{"formula": "bismuth niobate", "sg": "Cmmm, No. 65", "xc": "SevenNet-l3i5 (machine-learned potential)", "bulk modulus [GPa]": 141}
{"formula": "VZrN2", "sg": "R-3m, No. 166", "case": "under an applied pressure of 6 GPa", "xc": "r2SCAN meta-GGA", "lattice constant a [Å]": 3.098, "lattice constant c [Å]": 14.67, "density [g/cm³]": 6.953, "mean distance to the nearest neighbour [Å]": 2.143, "shortest distance from V to its first shell of neighbours [Å]": 2.118, "longest distance from V to its first shell of neighbours [Å]": 2.118}
{"formula": "w-BN", "sg": "P63mc", "case": "-1.6% biaxial strain in the (11-20) plane", "xc": "GFN1-xTB (tight binding)", "mean electron mass [electron masses]": 0.88}
{"formula": "ZrTiN2", "sg": "P-6m2", "xc": "revPBE", "calculated band gap [eV]": 0.00}
{"formula": "GaBNP", "sg": "Cm", "xc": "DFT (PBEsol)", "volume [Å³ per atom]": 12.0}
{"formula": "ZnSnS3", "sg": "P3m1", "case": "started as Cm", "xc": "PBE+D3(BJ)", "density [g/cm³]": 4.190, "mean distance to the nearest neighbour [Å]": 2.446, "lattice constant a [Å]": 3.767, "lattice constant c [Å]": 9.037, "shortest distance from Sn to another atom [Å]": 2.602}
{"formula": "TiV2NbO8", "sg": "C2/m", "case": "+0.5% biaxial strain in the (010) plane", "xc": "DFT (PBE)", "longest distance from V to its first shell of neighbours [Å]": 2.019, "strain normal to the (010) plane [%]": -0.301}
{"formula": "As2Sb2STe5", "case": "sheet", "xc": "HSE06@PBE", "calculated smallest direct gap [eV]": 0.798}
{"formula": "SnSi5", "sg": "P21/m, No. 11", "case": "(001) in-plane biaxial strain of +2%", "xc": "r2SCAN meta-GGA", "mean electron mass [electron masses]": 0.32}
{"formula": "Pt2CuAl2", "sg": "P3m1", "case": "on the lattice of Ni2CuAl2", "xc": "DFT (PBEsol)", "mean distance to the nearest neighbour [Å]": 2.324, "mean distance from the Pt site to its 11 nearest neighbours [Å]": 2.518}
{"formula": "Pb4CdZnO6", "sg": "Cm, No. 8", "xc": "DFT (PBE)", "density [g/cm³]": 6.910, "mean distance to the nearest neighbour [Å]": 2.185, "lattice constant a [Å]": 12.16, "lattice constant b [Å]": 5.808, "lattice constant c [Å]": 7.686, "β of the conventional cell [°]": 102.5}
{"formula": "NbTaMgO6", "sg": "P-421m, No. 113", "xc": "DFT (PBEsol)", "hole mass (harmonic mean over directions) [m_e]": 1.890}
{"formula": "CdHgS2", "sg": "P-6m2", "xc": "rev-vdW-DF2", "energy of formation [eV per atom]": -0.22}
{"formula": "Cd2AgCCl", "sg": "P4/mmm, No. 123", "xc": "MACE-MPA-0 (machine-learned potential)", "remark": "without LO-TO splitting", "top optical phonon [cm⁻¹]": 475}
{"formula": "wurtzite SiGe", "sg": "P63mc, No. 186", "xc": "HSE06@PBE", "calculated band gap [eV]": 0.97, "experimental value": "Si0.5Ge0.5 (alloy, amorphous): optical gap 1.45 eV (film, hydrogenated a-Si,Ge:H, about 50 at.% Ge, glow discharge, Tauc plot)"}
{"formula": "ScBN2", "sg": "P3m1", "xc": "DFT (PBE)", "remark": "doubtful", "lowest optical phonon at the zone centre (negative if imaginary) [cm⁻¹]": 30.30}